compound	symmetry	system	method	remark	highest zone-center phonon [cm-1]
CoAuPd4Sn6	No. 164	-	MACE-MPA-0 (machine-learned potential)	without LO-TO splitting	193
Eu3Mg4Y	No. 123	-	SevenNet-l3i5 (machine-learned potential)	without LO-TO splitting	169
WCo7	No. 225	-	EAM (force field)	without LO-TO splitting	313
Na2Zn2BiAs	P-4m2	-	optB88-vdW	without LO-TO splitting	231
Nb2Cu5Al	Pmmm	-	PET-OMat-S (machine-learned potential)	without LO-TO splitting	311
CsCl-type AgCd	-	+2.25% (001) biaxial strain, out-of-plane dimension fixed	DFT-PBEsol	without LO-TO splitting	124
Sr2AuP	No. 160	-	DFT-PBEsol	without LO-TO splitting	219
Cs3Rb2CuSbP	No. 160	-	PET-OMat-S (machine-learned potential)	without LO-TO splitting	314
C18H14O2S2	No. 2	under 1 GPa	PET-MAD-S 1.6+D3(BJ) (machine-learned potential)	without LO-TO splitting	3209
PbHg2SeTe2	No. 139	-	DFT-PBEsol	without LO-TO splitting	112
PbCdSe2	No. 123	-	DFT-PBEsol	without LO-TO splitting	136
Hf2TiO	No. 9	-	MACE-MPA-0 (machine-learned potential)	without LO-TO splitting	420
wurtzite-derived beryllium silicon nitride	-	-	DFT-PBEsol	without LO-TO splitting	929
BaAg2SiSe2Te2	No. 42	-	SOGGA	without LO-TO splitting	412
TaZn3	No. 187	-	DFT-HSE06	without LO-TO splitting	218
UNi5	F-43m	+2% biaxial strain in the (001) plane	DFT-r2SCAN	without LO-TO splitting	394